Simulation summary

crystal  symmetry  method  remark  result
CuBaSbSe<sub>3</sub>  No. 40  r²SCAN  -  density 5.87 g/cm³; energy above competing phases 38 meV/atom; cohesive energy 3.64 eV/atom
ordered CuTe<sub>0.6</sub>Se<sub>0.4</sub>  No. 59  r2SCAN+rVV10  -  width of the hyperbolic range of photon energy 0.41 eV; chroma C* 7; lightness L* 64; redness a* 2; yellowness b* 6; least plasma energy over polarisations 0.87 eV
OsCs<sub>2</sub>ONI<sub>5</sub>  No. 107  r2SCAN+rVV10  -  magnetic moment 0.00 μB/atom
NaLiAg2Te2  Pmc21  r2SCAN+rVV10  -  formation energy -0.60 eV/atom
CaGe<sub>3</sub>Te<sub>4</sub>  No. 160  r2SCAN+rVV10  -  electron effective mass 0.26 m_e
ordered In<sub>0.5</sub>Ga<sub>1.5</sub>Se<sub>3</sub>  No. 1  r²SCAN  without LO-TO splitting  highest zone-center phonon 279 cm-1
PdSiS  No. 29  r²SCAN  without LO-TO splitting  highest zone-center phonon 453 cm-1
MoSeS  P3m1  vdW-DF3-opt2  -  formation energy -0.79 eV/atom
Os<sub>2</sub>NdB<sub>2</sub>  No. 70  PBEsol, at 300 K with vibrations  -  volume at 300 K with vibrations by PBEsol 14.92 Å³ per atom
lithium orthoniobate  No. 186  r2SCAN+rVV10  -  formation energy -2.63 eV/atom
Sn<sub>6</sub>Ba<sub>3</sub>As<sub>4</sub>S<sub>15</sub>  No. 160  HSE06  -  calculated least direct gap 2.17 eV; calculated band gap with spin-orbit coupling 2.09 eV
ThU3B8  P6/mmm  PBEsol  -  formation energy -0.52 eV/atom
GaAsO4  I-42m  r²SCAN  -  magnetic moment 0.00 μB/atom
lithium hexafluoroniobate  No. 225  HSE06  -  calculated least direct gap 7.43 eV
InAgGeSe<sub>4</sub>  No. 82  r²SCAN  -  static dielectric constant 10.0
Al<sub>2</sub>Zn<sub>2</sub>Ba  No. 139  r2SCAN, for the best-conducting or the mean polarisation  -  energy of the lowest plasmon for the best-conducting or the mean polarisation 11.24 eV